Calculations on ordered Y₂NBr₀.₅Cl₂.₅ in Cm, #8 with r2SCAN yield a mean distance from Cl to its 3 nearest neighbours of 2.787 Å and a mean distance from Br to its 3 nearest neighbours of 2.973 Å.
With rVV10, we obtain for YGaI₂Cl₂ in P-1, #2 a mean distance from Cl to its 3 nearest neighbours of 2.862 Å.
Calculations on C₁₆N₈H₄₈Br₃Cl in P1, #1 with r2SCAN yield a mean distance from Cl to its 3 nearest neighbours of 2.279 Å.